According to rVV10, AlAsSiSe (P3m1) (+1% uniaxial strain along [11-20]) has an energy relative to the unstrained cell of 0.739 meV/atom and a uniaxial stress, positive in tension of 0.938 GPa.

At the DFT-PBEsol level, TaCu₅ (P-62m) shows a bulk modulus of 181 GPa.

At the MS1 level, Ba₄GeS₅ (I4) (remark: doubtful: the cell isn't fully relaxed) shows a hole mass (harmonic mean over directions) of 1.878 m_e.

According to DD-RSH-CAM, Cd₄SbAsI₂ (I-4) has a calculated band gap of 1.6 eV.

According to DFT-HSE06, ordered In₀.₅Al₀.₅P₀.₅As₀.₅ (Pmm2) has a calculated band gap of 1.6 eV.

At the DFT-r2SCAN level, CaCo2O6 (P-31m) (on the lattice of CaIr2O6) shows a density of states within about 0.2 eV of the Fermi level of 0.589 states/eV per atom, a spin polarisation near the Fermi level of -100 % and a largest spin moment on one atom of 1.156 μB.

At the SCAN+rVV10 level, HfNb (P2₁/m) shows a density of states within about 0.2 eV of the Fermi level of 1.270 states/eV per atom and a mean Fermi velocity of 3.166 10⁵ m/s.

At the DFT-r2SCAN level, WPd₂Ag (P4/mmm) (+1.5% biaxial strain in the (001) plane) (remark: without LO-TO splitting) shows a highest zone-center phonon of 206 cm-1.